ScNbSnC (space group P6$_{3}$mc, #186) was studied in DFT (r2SCAN), where its bulk elastic modulus equals 135 GPa.
ScAgSb2 (space group P4/nmm) was studied in DFT (r2SCAN), where its bulk elastic modulus equals 72 GPa.
Within DFT (r2SCAN), CsSi (space group P$\bar{4}$3n, #218) is found to have a bulk elastic modulus of 13 GPa.
SrBiO$_{2}$I (space group Cmcm, #63) was studied in DFT (r2SCAN), where its bulk elastic modulus equals 41 GPa.
ordered Ba$_{0.75}$Ca$_{0.25}$Au (space group P4/mmm, #123) was studied in DFT (r2SCAN), where its bulk elastic modulus equals 40 GPa.
Within DFT (r2SCAN), La$_{4}$Hf$_{3}$O$_{12}$ (space group P$\bar{1}$, #2) is found to have a bulk elastic modulus of 156 GPa.
Within DFT (r2SCAN), YSc2MgZn4 (space group R-3m) is found to have a bulk elastic modulus of 70 GPa.
Zr3ZnGa3 (space group C2/m) was studied in DFT (r2SCAN), where its bulk elastic modulus equals 122 GPa.
V$_{3}$W$_{3}$Al$_{2}$ (space group Pmm2, #25) was studied in DFT (r2SCAN), where its bulk elastic modulus equals 219 GPa.
TaCrP$_{4}$ (space group Cm, #8) was studied in DFT (r2SCAN), where its bulk elastic modulus equals 133 GPa.
Cu$_{2}$ZrIn (space group P6$_{3}$/mmc, #194) was studied in DFT (r2SCAN), where its bulk elastic modulus equals 128 GPa.
Na$_{5}$GdMo$_{4}$O$_{16}$ (space group I4$_{1}$/a, #88) was studied in DFT (r2SCAN), where its bulk elastic modulus equals 55 GPa.
Within DFT (r2SCAN), TiW4B6 (space group Cmmm) is found to have a bulk elastic modulus of 337 GPa.
Ag9ZnIn2 (space group P4/mmm) was studied in DFT (r2SCAN), where its bulk elastic modulus equals 96 GPa.
Within DFT (r2SCAN), Mn2Si (space group Immm) is found to have a bulk elastic modulus of 89 GPa.
La3Au4Al4 (space group Immm) was studied in DFT (r2SCAN), where its bulk elastic modulus equals 89 GPa.
Within DFT (r2SCAN), Ba$_{2}$Zn$_{3}$GaGe$_{4}$ (space group P$\bar{4}$m2, #115) is found to have a bulk elastic modulus of 60 GPa.
Ni$_{2}$PtSi$_{4}$ (space group R$\bar{3}$m, #166) was studied in DFT (r2SCAN), where its bulk elastic modulus equals 181 GPa.
Pt5Zn3 (space group Cmmm) was studied in DFT (r2SCAN), where its bulk elastic modulus equals 214 GPa.
Within DFT (r2SCAN), Pd2Ge (space group Pnma) is found to have a bulk elastic modulus of 163 GPa.
Within r2SCAN+rVV10, LiTi$_{3}$Se$_{6}$ (space group P$\bar{3}$m1, #164) is found to have a bulk elastic modulus of 39 GPa.
Within r2SCAN+U, Zn$_{2}$Co$_{3}$O$_{8}$ (space group P6$_{3}$mc, #186) is found to have a bulk elastic modulus of 179 GPa.
Within DFT (r2SCAN), CaAu$_{8}$Al$_{4}$ (space group I4/mmm, #139) is found to have a bulk elastic modulus of 112 GPa.
SrTaO3 (space group Pnma) was studied in DFT (r2SCAN), where its bulk elastic modulus equals 182 GPa.